First-principles data

Within rev-vdW-DF2//r2SCAN+rVV10, AlMe3 adsorbed on chlorinated monoclinic HfO2(-111), with 2.3 terminal Cl and 6.9 bridging Cl per nm² (coverage 0.76 per nm², intact) (remark: not checked against measurements) is found to have an adsorption energy referenced to ½ (AlMe3)2 of -0.09 eV.
Within HSE06-D3//r2SCAN+rVV10, AlCl₃ adsorption complex on hydroxylated rutile SnO₂(110) (4.7 terminal OH/nm², 4.7 bridging OH/nm²) (coverage 0.78 per nm², intact) (remark: not checked against measurements; depends on the slab's thickness; a bond of the surface opens) is found to have an Ead referenced to 0.5 Al₂Cl₆ of -1.73 eV.
atomic O on the Si-terminated tetragonal MoSi2(112) surface (1.2 O atoms/nm², most stable site) was studied in r2SCAN+rVV10 on rescaled rev-vdW-DF2 geometries (remark: the same calculation in rev-vdW-DF2 missed its lab check on pure metals), where its energy change on adsorbing one oxygen atom from gaseous H₂O, leaving H₂ in the gas phase (negative if energy is released) equals -1.00 eV.
BH₃ adsorbed on a bare anatase TiO₂(101) slab (coverage 0.86 per nm², intact) was studied in r2SCAN+rVV10 (remark: not checked against measurements), where its Ead referenced to 0.5 B₂H₆ equals -0.50 eV.
C* on Si-terminated IrSi(011) (axes b < a < c, 1.3 C atoms/nm², most stable site) was studied in r2SCAN+rVV10 on rescaled rev-vdW-DF2 geometries (remark: the same calculation in rev-vdW-DF2 missed its lab check on pure metals), where its adsorption energy of carbon with respect to gaseous CH₄ less 2 H₂ (negative values are exothermic) equals 2.89 eV.
AlCl₃ on bare beta-Ga₂O₃(010) (coverage 0.73 per nm², intact) was studied in RPBE-D3//r2SCAN+rVV10 (remark: not checked against measurements; the surface is metastable, as it has a lower form; at best metastable, as a reacted form is lower in r2SCAN+rVV10), where its Ead referenced to 0.5 Al₂Cl₆ equals -2.19 eV.
AlMe2Cl adsorbed on the bare TiC(100) surface (coverage 0.82 per nm², intact) was studied in r2SCAN+rVV10 (remark: this method missed its lab check), where its adsorption energy relative to ½ [AlMe2Cl]2 equals -1.37 eV.
the AlCl₃ adsorption complex on clean Ru(0001) (coverage 0.99 per nm², intact) was studied in rev-vdW-DF2 (remark: the same calculation in r2SCAN+rVV10 missed its lab check; at best metastable, as a reacted form is lower in r2SCAN+rVV10), where its Ead referenced to 0.5 Al₂Cl₆ equals -1.71 eV.